With r2SCAN+rVV10, we obtain for a surface Al atom (bonded to 3 O, and to Cl of the adsorbate; 0.4 Å above the adsorbate-free surface's top heavy atom; one of 2 alike) beside intact adsorbed AlMeCl2 on bare α-Al2O3(0001) (coverage 0.73 per nm²) a length of the shortest aluminum–oxygen bond of 1.71 Å, a length of the longest aluminum–oxygen bond of 1.80 Å and a surface–adsorbate Al–Cl bond length of 2.26 Å.